Simulation summary

1. GaP (space group F-43m, No. 216), cleavage on the (111) plane, fracture surfaces ending in Ga and P layers respectively, originally 2.36 Å apart: r²SCAN traction at a rigid opening displacement of 1.4 Å 13.9 GPa, traction at a rigid opening displacement of 1.9 Å 6.73 GPa, traction at a rigid opening displacement of 2.6 Å 2.22 GPa, traction at a rigid opening displacement of 3.6 Å 0.34 GPa
2. NbAl3 (space group I4/mmm, No. 139), cleavage on the (101) plane, D0₂₂, 0.87 Å interlayer spacing across the cut, pure-Al outer layer on each face: r²SCAN (remark: r2SCAN probably overstates the clean faces' magnetism) traction at a rigid opening displacement of 1.05 Å 24.7 GPa, traction at a rigid opening displacement of 1.4 Å 18.5 GPa, traction at a rigid opening displacement of 1.9 Å 10.4 GPa, traction at a rigid opening displacement of 2.6 Å 4.51 GPa, traction at a rigid opening displacement of 3.6 Å 1.34 GPa
3. MoSi2 (space group I4/mmm, No. 139), cleavage through a sheet of V on Mo sites in the (001) plane, C11b, V areal density 2.44 atoms/nm², i.e. 1 per 4 primitive cells of the cleavage plane, no net charge, cleavage between layers separated by 1.33 Å, symmetric Si termination: r²SCAN traction at a rigid opening displacement of 2.2 Å 5.04 GPa
4. Sc (space group P63/mmc, No. 194), cleavage on the (10-10) plane, cut across the 1.92 Å interlayer gap: r²SCAN (remark: a lower, probably false magnetic state was set aside) traction at a rigid opening displacement of 0.15 Å 4.67 GPa, traction at a rigid opening displacement of 0.3 Å 7.70 GPa, traction at a rigid opening displacement of 0.45 Å 9.55 GPa, traction at a rigid opening displacement of 0.6 Å 10.8 GPa, traction at a rigid opening displacement of 0.8 Å 11.8 GPa, traction at a rigid opening displacement of 0.98 Å 12.1 GPa
5. TiSi2 (space group Cmcm), cleavage on the (110) plane, C49 structure, axes a < c < b, cut between atomic planes 0.70 Å apart, with Ti outermost on both sides: r²SCAN (remark: r2SCAN probably overstates the clean faces' magnetism) traction at a rigid opening displacement of 1.05 Å 21.0 GPa, traction at a rigid opening displacement of 1.4 Å 14.1 GPa, traction at a rigid opening displacement of 1.9 Å 7.69 GPa, traction at a rigid opening displacement of 2.6 Å 3.86 GPa, traction at a rigid opening displacement of 3.6 Å 1.50 GPa
6. RuAl (space group Pm-3m, No. 221), cleavage on the (311) plane, fracture surfaces ending in Ru and Al layers respectively, originally 0.45 Å apart: r²SCAN (remark: r2SCAN probably overstates the clean faces' magnetism) traction at a rigid opening displacement of 1.4 Å 23.0 GPa, traction at a rigid opening displacement of 1.9 Å 13.6 GPa, traction at a rigid opening displacement of 2.6 Å 5.89 GPa, traction at a rigid opening displacement of 3.6 Å 1.68 GPa
7. TiSi (space group Pnma, No. 62), cleavage on the (101) plane, FeB-type structure, b < c < a setting, cleaved across a 0.38 Å interplanar gap, Ti-terminated on both faces: r²SCAN (remark: r2SCAN probably overstates the clean faces' magnetism) traction at a rigid opening displacement of 0.15 Å 16.7 GPa, traction at a rigid opening displacement of 0.3 Å 26.1 GPa, traction at a rigid opening displacement of 0.45 Å 30.5 GPa, traction at a rigid opening displacement of 0.6 Å 31.8 GPa, traction at a rigid opening displacement of 0.8 Å 30.4 GPa, traction at a rigid opening displacement of 1.05 Å 26.7 GPa
8. Rh (space group Fm-3m, No. 225), cleavage through a sheet of interstitial H in the (111) plane, hydrogen sheet concentration 31.98/nm², equivalent to 2 in each primitive planar cell, neutral supercell, split at an interlayer distance of 2.19 Å: r²SCAN (remark: the guests' form in the crystal is probably only metastable) traction at a rigid opening displacement of 0.25 Å 18.9 GPa, traction at a rigid opening displacement of 0.45 Å 21.8 GPa, traction at a rigid opening displacement of 0.65 Å 20.1 GPa, traction at a rigid opening displacement of 0.9 Å 15.5 GPa, traction at a rigid opening displacement of 1.4 Å 7.83 GPa, traction at a rigid opening displacement of 2.2 Å 2.51 GPa
9. TiN (space group Fm-3m, No. 225), cleavage through a sheet of interstitial B in the (100) plane, 2.79 B/nm² (1 per 4 in-plane primitive cells), charge-neutral cell, cleaved between planes 2.12 Å apart, Ti and N in the outermost layer of both faces: r²SCAN traction at a rigid opening displacement of 2.2 Å 1.56 GPa
10. Ru (space group P63/mmc), cleavage through a sheet of Os on Ru sites in the (0001) plane, 3.95 Os per nm² or 1 per 4 primitive cells of the plane, neutral cell, cut between atomic planes 2.13 Å apart: r²SCAN traction at a rigid opening displacement of 2.2 Å 7.58 GPa
11. Ni2Si (space group Pnma, No. 62), cleavage on the (001) plane, isostructural with Co2Si, b axis shortest and c longest, split between layers 0.63 Å apart to give two nickel-terminated surfaces: r²SCAN traction at a rigid opening displacement of 1.05 Å 24.7 GPa, traction at a rigid opening displacement of 1.4 Å 16.4 GPa, traction at a rigid opening displacement of 1.9 Å 9.25 GPa, traction at a rigid opening displacement of 2.6 Å 4.11 GPa, traction at a rigid opening displacement of 3.6 Å 1.21 GPa
12. BeTe (space group F-43m, No. 216), cleavage on the (100) plane, fracture surfaces ending in Be and Te layers respectively, originally 1.42 Å apart: r²SCAN traction at a rigid opening displacement of 1.05 Å 22.9 GPa, traction at a rigid opening displacement of 1.4 Å 17.9 GPa, traction at a rigid opening displacement of 1.9 Å 8.30 GPa, traction at a rigid opening displacement of 2.6 Å 2.67 GPa, traction at a rigid opening displacement of 3.6 Å 0.56 GPa
13. Cu3Sn (space group Pmmn, No. 59), cleavage on the (100) plane, D0a structure, axes b < c < a, cut between atomic planes 1.35 Å apart, with Cu and Sn outermost on one side and Cu on the other: r²SCAN traction at a rigid opening displacement of 0.15 Å 8.79 GPa, traction at a rigid opening displacement of 0.3 Å 13.1 GPa, traction at a rigid opening displacement of 0.45 Å 14.7 GPa, traction at a rigid opening displacement of 0.6 Å 15.5 GPa, traction at a rigid opening displacement of 0.8 Å 14.8 GPa, traction at a rigid opening displacement of 1.05 Å 13.2 GPa
14. TaN (space group P-6m2, No. 187), cleavage through a sheet of P on N sites in the (10-10) plane, WC-type structure, 2.95 P per nm² or 1 per 4 primitive surface cells, neutral cell, cleaved between planes 1.70 Å apart, N-terminated on one side and Ta-terminated on the other: r²SCAN (remark: r2SCAN probably overstates the clean faces' magnetism; the guest affects this cut only indirectly) traction at a rigid opening displacement of 2.2 Å 2.35 GPa
15. Cu (space group Fm-3m), cleavage through a sheet of Sn on Cu sites in the (111) plane, 9.04 Sn per nm² or 1 per 2 primitive cells of the plane, neutral cell, cut between atomic planes 2.06 Å apart: r²SCAN (remark: the guests by themselves already part the crystal) traction at a rigid opening displacement of 0.25 Å 7.13 GPa, traction at a rigid opening displacement of 0.45 Å 8.73 GPa, traction at a rigid opening displacement of 0.51 Å 8.81 GPa, traction at a rigid opening displacement of 0.65 Å 8.52 GPa, traction at a rigid opening displacement of 0.9 Å 7.29 GPa, traction at a rigid opening displacement of 1.4 Å 4.41 GPa
16. TiAl (space group P4/mmm), cleavage on the (101) plane, L10 structure, cut between atomic planes 1.42 Å apart, with Ti and Al outermost on both sides: r²SCAN (remark: r2SCAN probably overstates the clean faces' magnetism) traction at a rigid opening displacement of 0.15 Å 12.1 GPa, traction at a rigid opening displacement of 0.3 Å 19.8 GPa, traction at a rigid opening displacement of 0.45 Å 22.2 GPa, traction at a rigid opening displacement of 0.6 Å 24.5 GPa, traction at a rigid opening displacement of 0.69 Å 24.9 GPa, traction at a rigid opening displacement of 0.8 Å 24.5 GPa